Calculated properties

monoclinic HfTaTeSSe₂ (Pm), under biaxial strain of +2.4% in the (001) plane, other dimensions fixed
functional: HSE12
electronic DOS in a window of about ±0.4 eV centered on the Fermi energy: 0.357 states/eV per atom